Calculated properties

- SnSO (P213): DFT (r2SCAN) density 5.876 g/cm³, mean NN distance 2.296 Å, lattice parameter along the a axis 5.734 Å, mean bond length at the O site for 3-fold coordination 2.117 Å, mean bond length at the S site for 3-fold coordination 2.665 Å [lab value: SnSO (phase not stated): density = 5.31 g/cm³ (experimental, not X-ray)]
- HfTiNiSi2 (I-4m2), Sc_Hf defect, sublattice concentration 1/5: hybrid DFT (HSE06) ΔE_sub -0.58 eV
- Zr20AlSn11 (Amm2): DFT (r2SCAN) DOS near EF (about ±0.4 eV) 0.571 states/eV per atom
- β-tellurium monoiodide, isolated sheet, 2L: revTPSS effective mass of electrons 0.33 m0
- θ-TaN (P-6m2), V substituting for Ta, 1 in 18: hybrid DFT (HSE06) ΔE_sub 0.19 eV
- Ta5Cu4Ge4 (P-1), Zr_Ta defect (11-fold site), sublattice concentration 1/10: r2SCAN+SOC (remark: doubtful: it includes the strain energy of another functional's geometry) ΔE_sub -0.99 eV
- Co4Pt5Ni (P4/mmm): PBEsol+DMFT computed electronic band gap 0.00 eV
- In3Al2PAs4(100) slab (Imm2), 6.2 Å thick film: N12-SX computed lowest direct band-gap energy E_dir 1.186 eV